Simulation summary

Calculations on BaSbSe₂F (P2₁/c) with r2SCAN+D3(BJ)-ATM yield a hole mass (harmonic mean over directions) of 2.187 m_e.

Calculations on In₅Ni (Pmma) with r2SCAN yield a density of states within about 0.4 eV of the Fermi level of 0.389 states/eV per atom.

Calculations on BaSrRhH5 (Imm2) (-1.2% uniaxial strain along [100]) with vdW-DF-cx yield an energy relative to the unstrained cell of 0.323 meV/atom and a uniaxial stress, positive in tension of -0.605 GPa.

With HSE06, we obtain for Sn₂ScN₃ (P-3m1) a density of states within about 0.2 eV of the Fermi level of 0.101 states/eV per atom.

With r2SCAN, we obtain for TiNiSi-type PtTiGe (shear strain of +4.5% between the [001] and [100] directions) a mean distance to the nearest neighbour of 2.511 Å, a shortest distance from Ge to its first shell of neighbours of 2.431 Å and a longest distance from Ge to its first shell of neighbours of 2.861 Å.

Calculations on CdZnCsBO₃Cl₂ (R3) (at 0.5 gigapascals) with GLLB-SC yield a calculated band gap of 5.9 eV.

Calculations on AlRuCrHf (F-43m) with SevenNet-0 (machine-learned potential) yield a longitudinal speed of sound in a polycrystal of 4.904 km/s, a transverse speed of sound in a polycrystal of 2.024 km/s and an elastic Debye temperature of 276.1 K.

Calculations on W₃Cr₃Ge₂ (R32) with HSE06 yield a volume of 13 Å³ per atom.

With PBEsol, we obtain for delafossite InCuO₂ (R-3m) (shear strain of +4.5% between the [1-100] and [11-20] directions) an electron effective mass of 0.50 electron masses.

With HSE06, we obtain for SiO₂ (P6₃22) a calculated band gap of 7.3 eV. Experiment gives SiO2 (phase not stated) a band gap of 9.0 eV (indirect).

Calculations on CdSr₂O₃ (I4/mmm) with MS2 yield an electron effective mass of 0.33 electron masses.

Calculations on ZnMg₃Se₂Te₂ (R3m) with PBEsol yield an elastic constant C13 of 29.41 GPa, an elastic constant C33 of 75.13 GPa, an elastic constant C44 of 13.60 GPa, a Poisson's ratio (Hill average) of 0.340, a longitudinal speed of sound in a polycrystal of 4.054 km/s and a transverse speed of sound in a polycrystal of 1.998 km/s.

Calculations on CoPt3Ni3 (Imm2) with PBEsol yield a magnetic moment of 0.7 μB per atom.

Calculations on MgCd2Zn2O5 (I-4m2) (-0.8% biaxial strain in the (001) plane) with PBEsol yield an onset of strong absorption (10 per μm) of 2.145 eV, a reflectance at 589 nm of 14.41 %, a refractive index at 589 nm of 2.095, an extinction coefficient at 589 nm of 0.461, a refractive index at 193 nm of 2.016 and an extinction coefficient at 193 nm of 0.611.

Calculations on InAu₂ (P6₃/mmc) with sX-LDA yield a density of states within about 0.2 eV of the Fermi level of 0.205 states/eV per atom.

With PBEsol, we obtain for CuRuW (I4mm) a lowest optical phonon at the zone centre (negative if imaginary) of 155.5 cm⁻¹.